First-principles data

With DFT-r2SCAN, we obtain for BaMg5Ge2 (Immm) a Bader volume averaged over Ba sites of 30.1 Å^3, a Bader volume averaged over Mg sites of 11.8 Å^3 and a Bader volume averaged over Ge sites of 49.0 Å^3.
With DFT-r2SCAN, we obtain for La7Ru2Ag2 (Cmmm) a Bader volume averaged over La sites of 28.9 Å^3, a Bader volume averaged over Ru sites of 32.0 Å^3 and a Bader volume averaged over Ag sites of 36.6 Å^3.
Calculations on CaY3Ru (P21/m) with DFT-r2SCAN yield a Bader volume averaged over Ca sites of 20.8 Å^3, a Bader volume averaged over Y sites of 30.2 Å^3 and a Bader volume averaged over Ru sites of 39.2 Å^3.
With DFT-r2SCAN, we obtain for V2MnCo3Ga2 (Pn-3m) a Bader volume averaged over V sites of 9.8 Å^3, a Bader volume averaged over Mn sites of 12.2 Å^3, a Bader volume averaged over Co sites of 12.7 Å^3 and a Bader volume averaged over Ga sites of 12.5 Å^3.
Calculations on C15H18Cl2O (C2) with r2SCAN+rVV10 yield a Bader volume averaged over C sites of 9.5 Å^3, a Bader volume averaged over H sites of 6.7 Å^3, a Bader volume averaged over O sites of 13.1 Å^3 and a Bader volume averaged over Cl sites of 29.9 Å^3.
Calculations on V2Ni3Ir4 (C2/m) with DFT-r2SCAN yield a Bader volume averaged over V sites of 8.6 Å^3, a Bader volume averaged over Ni sites of 10.5 Å^3 and a Bader volume averaged over Ir sites of 16.5 Å^3.
Calculations on Y13Mg2 (P-1) with DFT-r2SCAN yield a Bader volume averaged over Y sites of 31.5 Å^3 and a Bader volume averaged over Mg sites of 35.6 Å^3.
With DFT-r2SCAN, we obtain for YCoGa2 (Cmmm) a Bader volume averaged over Y sites of 16.0 Å^3, a Bader volume averaged over Co sites of 16.2 Å^3 and a Bader volume averaged over Ga sites of 19.8 Å^3.
Calculations on FeRh3Pt12 (P4/mmm) with DFT-r2SCAN yield a Bader volume averaged over Fe sites of 9.4 Å^3, a Bader volume averaged over Rh sites of 13.5 Å^3 and a Bader volume averaged over Pt sites of 15.7 Å^3.
With DFT-r2SCAN, we obtain for Nb2CrB2 (P4/mbm) a Bader volume averaged over Nb sites of 12.4 Å^3, a Bader volume averaged over Cr sites of 11.5 Å^3 and a Bader volume averaged over B sites of 10.4 Å^3.
With r2SCAN+rVV10, we obtain for CuC10N2H8I2Cl2 (P-1) a Bader volume averaged over N sites of 12.2 Å^3, a Bader volume averaged over H sites of 5.6 Å^3, a Bader volume averaged over Cu sites of 11.6 Å^3, a Bader volume averaged over C sites of 10.6 Å^3, a Bader volume averaged over I sites of 40.5 Å^3 and a Bader volume averaged over Cl sites of 30.5 Å^3.
Calculations on C8H3Br2NO2 (P-1) with r2SCAN+rVV10 yield a Bader volume averaged over C sites of 9.3 Å^3, a Bader volume averaged over H sites of 4.8 Å^3, a Bader volume averaged over O sites of 18.9 Å^3, a Bader volume averaged over N sites of 13.6 Å^3 and a Bader volume averaged over Br sites of 34.4 Å^3.
Calculations on Ba3Ir(CN)3 (P63/m) with DFT-r2SCAN yield a Bader volume averaged over Ba sites of 27.9 Å^3, a Bader volume averaged over Ir sites of 31.6 Å^3, a Bader volume averaged over C sites of 10.4 Å^3 and a Bader volume averaged over N sites of 20.6 Å^3.
With DFT-r2SCAN, we obtain for KBa4Ti5O14F (P4/mmm) a Bader volume averaged over K sites of 16.2 Å^3, a Bader volume averaged over Ba sites of 20.0 Å^3, a Bader volume averaged over Ti sites of 7.0 Å^3, a Bader volume averaged over O sites of 12.3 Å^3 and a Bader volume averaged over F sites of 12.6 Å^3.
With DFT-r2SCAN, we obtain for Mn2Pd5As (Pbam) a Bader volume averaged over Mn sites of 11.0 Å^3, a Bader volume averaged over Pd sites of 16.6 Å^3 and a Bader volume averaged over As sites of 15.2 Å^3.
With r2SCAN+rVV10, we obtain for chalcopyrite MgSnAs2 a Bader volume averaged over Mg sites of 7.2 Å^3, a Bader volume averaged over Sn sites of 24.8 Å^3 and a Bader volume averaged over As sites of 38.7 Å^3.